{"compound": "amorphous mixed oxide of indium, gallium and zinc in the atomic proportions 1:1:4", "system": "In atom (neighbours O at 2.08, 2.10, 2.12, 2.16 and 2.36 Å; H at 2.41 Å; nearest metal Ga at 3.06 Å; 2.41 Å from the defect) at interstitial H (charge 0; as H on metal; nearest metals Zn at 1.8 Å, Zn at 2.0 Å, In at 2.4 Å, Zn at 2.6 Å and In at 3.0 Å)", "method": "LAK on r2SCAN geometries", "remark": "a learned potential made the glass; the structure isn't a minimum in HSE06; this form is never the stable one in HSE06", "net s spin on the atom (in its PAW sphere) [electrons]": -0.002, "net p spin on the atom (in its PAW sphere) [electrons]": -0.002, "net d spin on the atom (in its PAW sphere) [electrons]": 0.002}
{"compound": "2×1-reconstructed Si(100) with both atoms of each dimer terminated by one H apiece", "system": "reaction Si-H* + HfI4 → Si-HfI3* + HI, 10 Pa gas pressure, 1.18 nm² cell", "method": "transition-state theory on HSE06-D3(BJ)//r2SCAN+rVV10", "remark": "r2SCAN+rVV10 missed its lab check on sticking probabilities; with estimated vibrations", "log10 of the rate constant of the reaction from the adsorbed state in s⁻¹ (250 °C)": -1.9}
{"compound": "Fe + Os system (two neutral atoms in free space)", "system": "lowest-lying state found, measured from the free-atom dissociation limit", "method": "scalar-relativistic ωB97M-V", "remark": "not checked against measurements", "interaction energy (0.7 Å apart) [eV]": 708.0, "interaction energy (0.8 Å apart) [eV]": 394.7, "interaction energy (0.9 Å apart) [eV]": 227.0}
{"compound": "free-standing (110) slab of monoclinic (P21/c) ZrO2 with 8 cation layers", "system": "-1.5% in-plane biaxial strain, unpassivated", "method": "one-shot HSE06 on r2SCAN+rVV10 orbitals and geometries", "remark": "not checked against measurements", "surface energy (mean of both faces, relative to the equally strained crystal) [J/m2]": 1.43, "energy relative to the bulk monoclinic (P21/c) phase without strain [meV per cation]": 435.2, "energy of the equally strained crystal that it was cut from relative to the bulk monoclinic (P21/c) phase without strain [meV per cation]": 19.0}
{"compound": "single H atom adsorbed on the bare Ta-terminated θ-TaN(0001) surface", "method": "rev-vdW-DF2", "distance to the nearest Ta atom (at its lowest site) [Å]": 2.00, "height above the clean surface's outermost atom (at its lowest site) [Å]": 1.08, "Bader charge (at its lowest site) [e]": -0.62, "magnitude of its Hirshfeld spin moment (at its lowest site) [μB]": 0.00}
{"compound": "interstitial hydrogen in amorphous InGaZnO4 quenched at 270 K/ps", "system": "q = -1, d(H–In) = 1.76 Å, d(H–Zn) = 2.10 Å, d_min(H···O) = 2.50 Å", "method": "r2SCAN", "remark": "a learned potential made the glass; this method's wavenumbers just missed their lab check", "highest harmonic wavenumber of H [cm-1]": 1645, "Bader charge of H [e]": -0.38}
{"compound": "triclinic IrTe2", "space_group": "P-1", "system": "r2SCAN-relaxed structure, a < b < c", "method": "HSE06", "remark": "without dispersion, so weakly bound layers or chains may lie too far apart", "product ρλ of resistivity and mean free path (constant mean free path, from the conductivity's mean over directions) [×10⁻¹⁶ Ω m²]": 29.1}
{"compound": "gas-phase reaction PCl3 + H2O → PCl2(OH) + HCl", "method": "CCSD(T)//PBE0-D3(BJ)", "remark": "not checked against measurements; the barrier from the reactants' complex may be much higher", "activation enthalpy at 298 K (one step, from separated reactants) [kJ/mol]": 187.2}
{"compound": "AlF adsorbed on Al/Rh-terminated RhAl(110)", "method": "r2SCAN+rVV10//rev-vdW-DF2", "remark": "the same calculation in rev-vdW-DF2 missed its lab check on binding energies", "harmonic free energy of adsorption at 10 Pa (200 °C) [eV]": -2.26, "harmonic free energy of adsorption at 10 Pa (300 °C) [eV]": -2.02, "harmonic free energy of adsorption at 10 Pa (400 °C) [eV]": -1.79}
{"compound": "amorphous mixed oxide of indium, gallium and zinc in the atomic proportions 1:4:1", "system": "Ga atom (neighbours O at 1.83, 1.84, 1.88 and 1.92 Å; nearest metal Ga at 3.10 Å; 4.45 Å from the defect) at an O vacancy holding one H (charge 0; as H on metal; the missing O was bonded to 2 Ga and 1 Zn; nearest metals Ga at 1.8 Å, Ga at 2.0 Å, Zn at 2.1 Å, Ga at 2.9 Å and Ga at 3.6 Å)", "method": "HSE06 on r2SCAN geometries", "remark": "not checked against measurements; a learned potential made the glass; it may ionize in a larger cell; this method's Ga and In couplings were 30 to 70% too small in two measured radicals; the isotropic part lacks core polarization; this form is never the stable one in HSE06", "isotropic ⁶⁹Ga hyperfine coupling [MHz]": 169, "principal ⁶⁹Ga hyperfine value (smallest in size) [MHz]": 164, "principal ⁶⁹Ga hyperfine value (middle in size) [MHz]": 165, "principal ⁶⁹Ga hyperfine value (largest in size) [MHz]": 177}
{"compound": "bare W(110)", "system": "reaction Zr(NMe2)4 → C8H23N4Zr* + H* (by C-H scission; Zr(NMe2)4 = tetrakis(dimethylamido)zirconium) at a full inhibitor layer of acetylacetone (enol) (bound by Hacac → C5H7O2* + ½ H2; 2.7 per nm²), less one molecule per cell,, 1.48 nm² cell, gas at 10 Pa", "method": "transition-state theory on rev-vdW-DF2//r2SCAN+rVV10", "remark": "not checked against measurements; with estimated vibrations", "Arrhenius activation energy of the reaction from the adsorbed state (250 °C) [eV]": 0.26, "log10 of the rate constant of the reaction from the adsorbed state in s⁻¹ (250 °C)": 10.6, "log10 of the reverse rate constant in s⁻¹ (250 °C)": 3.2, "log10 of the reaction probability per collision (250 °C)": -7.1}
{"compound": "amorphous mixed oxide of indium, gallium and zinc in the atomic proportions 2:1:2", "system": "Zn atom (bonded to 5 O; to 6 O without the defect; 2.81 Å from the defect) at interstitial H (charge +1; as a hydroxyl; nearest metals In at 2.5 Å, In at 2.7 Å, In at 2.8 Å, Zn at 2.8 Å and In at 2.9 Å)", "method": "LAK on r2SCAN geometries", "remark": "such values missed their lab check; a learned potential made the glass; includes a lasting rearrangement of the glass", "quadrupole coupling C_Q of ⁶⁷Zn [MHz]": -31.9}